DFT results

r2SCAN gives tetragonal Sc2FeIr5B2 [#127] an elastic modulus c11 of 390 GPa, an elastic modulus c12 of 164 GPa, an elastic modulus c13 of 199 GPa, an elastic modulus c33 of 353 GPa, an elastic modulus c44 of 137 GPa and an elastic modulus c66 of 134 GPa.